{"formula": "Al2Si3C4O", "sg": "P21", "xc": "HSE06 hybrid DFT", "computed Eg^dir [eV]": 3.78}
{"formula": "BeCsP", "sg": "P63/mmc", "xc": "HSE06 hybrid DFT", "computed Eg^dir [eV]": 1.43, "computed fundamental gap including spin–orbit effects [eV]": 1.10}
{"formula": "LaBN2", "sg": "P-1", "xc": "HSE06 hybrid DFT", "computed Eg^dir [eV]": 3.41, "computed fundamental gap including spin–orbit effects [eV]": 3.24}